DFT results

Within RPBE, a single Cu adatom at a close-packed Cu(100) step with Mn occupying half of the edge sites in alternation (remark: the same calculation in r2SCAN+rVV10 missed its lab check on barriers; the added element's arrangement is assumed) is found to have a hopping barrier on the upper terrace of 0.519 eV, a hopping barrier along the step's foot of 0.319 eV, a barrier for descending the step by a hop, from its upper edge of 0.588 eV, a Ehrlich-Schwoebel barrier by a hop (descent saddle less terrace saddle) of 0.044 eV, a barrier for descending the step by exchange, from its upper edge of 0.427 eV and a Ehrlich-Schwoebel barrier by exchange (descent saddle less terrace saddle) of -0.117 eV.